DFT results

| Formula | System | Method | Shortest bond from adsorbate Hf to surface Cu [Å] |
|---|---|---|---|
| Hf(OMe)4 adsorbed on bare Cu(111) | molecular adsorbate, areal density 1.14 nm⁻² | rev-vdW-DF2 | 2.86 |